{"formula": "rhombohedral IrRuNa2O6", "sg": "R3, No. 146", "xc": "r2SCAN+rVV10", "remark": "the magnetic order is undecided", "magnetic moment [μB per atom]": 0.00}